Calculated properties

Q: What does r²SCAN give for Ca3ZrTi2N6 in Pmmn, no. 59?
A: The net magnetization is 0.00 μ_B/atom.

Task: estimate the r²SCAN result for SrTa2As2O9 in R-3m, no. 166.
Answer: net magnetization 0.00 μ_B/atom

Task: estimate the r2SCAN+U result for Ca3Co2Ge3O12 in Ia-3d, no. 230.
Answer: net magnetization 0.00 μ_B/atom

Task: estimate the r²SCAN result for Fe2GaTe in P-62m.
Answer: net magnetization 0.00 μ_B/atom

Q: What does r²SCAN give for Cs4NiPtAs4 in Pnnm, no. 58?
A: The net magnetization is 0.00 μ_B/atom.

Q: What does r²SCAN give for Cs11Sb3O13 in Pm, no. 6?
A: The net magnetization is 0.00 μ_B/atom.

Task: estimate the r2SCAN+rVV10 result for Cs9Rb10In(N3)20 in P1, no. 1.
Answer: net magnetization 0.00 μ_B/atom

Q: What does r2SCAN+rVV10 give for Ba7Ta6O21 in R-3m, no. 166?
A: The net magnetization is 0.00 μ_B/atom.

Task: estimate the r²SCAN result for AgPt2O6 in P42/mnm, no. 136.
Answer: net magnetization 0.00 μ_B/atom

Q: What does r²SCAN give for BaZr2N3 in P-3m1, no. 164?
A: The net magnetization is 0.00 μ_B/atom.

Q: What does r²SCAN give for copper vanadium selenide (Cu3VSe4) in Fmm2, no. 42?
A: The net magnetization is 0.00 μ_B/atom.

Q: What does r²SCAN give for Ca17CuMo6O35F in P1, no. 1?
A: The net magnetization is 0.00 μ_B/atom.

Task: estimate the r2SCAN+U result for MnTiO4 in Cmmm, no. 65.
Answer: net magnetization 0.00 μ_B/atom

Task: estimate the r²SCAN result for Ir5Si4 in P-3m1, no. 164.
Answer: net magnetization 0.00 μ_B/atom

Q: What does r2SCAN+rVV10 give for Mg2InAl3Te4Se4 in P2, no. 3?
A: The net magnetization is 0.00 μ_B/atom.

Task: estimate the r²SCAN result for AgBiS2 in P63mc.
Answer: net magnetization 0.00 μ_B/atom

Q: What does r²SCAN give for Ba3Sr3In2Ir2O12 in R32, no. 155?
A: The net magnetization is 0.00 μ_B/atom.

Task: estimate the HSE06 result for rhombohedral vanadium(III) oxide (remark: the magnetic order is undecided).
Answer: net magnetization 0.00 μ_B/atom

Task: estimate the r²SCAN result for NaBaScWO6 in F-43m, no. 216.
Answer: net magnetization 0.00 μ_B/atom

Q: What does r²SCAN give for Ca3Zn4 in Immm, no. 71?
A: The net magnetization is 0.00 μ_B/atom.

Task: estimate the r²SCAN result for PdAl2O4H in P63/mmc, no. 194 (remark: the magnetic order is undecided).
Answer: net magnetization 0.00 μ_B/atom

Q: What does r2SCAN+D4 give for FrLiAl4Sb2Te4 in I-4m2?
A: The net magnetization is 0.00 μ_B/atom.

Q: What does r2SCAN+rVV10 give for Pb2TaF9 in P213?
A: The net magnetization is 0.00 μ_B/atom.

Task: estimate the r²SCAN result for Cu4MgO5 in I4/m.
Answer: net magnetization 0.00 μ_B/atom